Calculated properties

| Compound | Case | Method | Remark | Result |
|---|---|---|---|---|
| thermal ALD of NiSi on Ni/Si-terminated NiSi(010) (axes b < a < c) from NiCp2, then SiH2I2 | doses: 10 Pa for 2 s then 100 Pa for 10 s, with 5 s purges | a mean-field microkinetic model on rev-vdW-DF2 (worse than guessing on published processes) | this model missed its lab check; growth from the precursor alone may be false; the model has no sink for the precursor's carbon, so any that stays limits growth; some by-products' volatility is assumed; no growth of NiSi, with solid SiC favoured; that may be false, as this functional puts deposition too far uphill; not yet steady | net Ni growth per cycle (100 °C) 0.0095 atoms/nm²; net Si growth per cycle (100 °C) 0.0097 atoms/nm² |
| thermal ALD of NiAl on Al/Ni-terminated NiAl(110) using NiCl2 and then Al(CH3)3 | doses: 10 Pa for 2 s then 100 Pa for 10 s, with 5 s purges | a mean-field microkinetic model on r2SCAN+rVV10//rev-vdW-DF2 (worse than guessing on published processes) | this model missed its lab check; growth may be false or begin too cold, as the functionals may put it too far downhill; growth from the precursor alone may be false; saturation is unsure, as dense layers rebuild the surface; self-limited growth, off the film's composition, with solid C favoured; not yet steady | net Ni growth per cycle (100 °C) 1.0 atoms/nm²; net Al growth per cycle (300 °C) 0.015 atoms/nm²; net Ni growth per cycle (300 °C) 4.1 atoms/nm² |
| Ni(PF3)4/SiH3Cl thermal ALD process for Ni2Si on Ni-terminated δ-Ni2Si(100) (indexed with b < a < c) | doses: 10 Pa for 2 s then 100 Pa for 10 s, with 5 s purges | a mean-field microkinetic model on optB88-vdW//rev-vdW-DF2 (worse than guessing on published processes) | this model missed its lab check; growth from the precursor alone may be false; saturation is unsure, as dense layers rebuild the surface; unlimited, CVD-like growth from an endless supply of gas, off the film's composition, with solid Ni12P5 favoured; not yet steady | net Ni growth per cycle (100 °C) 0.59 atoms/nm² |
| Ni thermal ALD process Ni(CH2CHCH2)2/HI/H2 on Ni(111) | doses: 10 Pa for 2 s then 100 Pa for 10 s then 100 Pa for 10 s, with 5 s purges | a mean-field microkinetic model on rev-vdW-DF2 (worse than guessing on published processes) | this model missed its lab check; the model has no sink for the precursor's carbon, so any that stays limits growth; no growth of Ni, with solid C favoured; that may be false, as this functional puts deposition too far uphill | net Ni growth per cycle (100 °C) 0.13 atoms/nm² |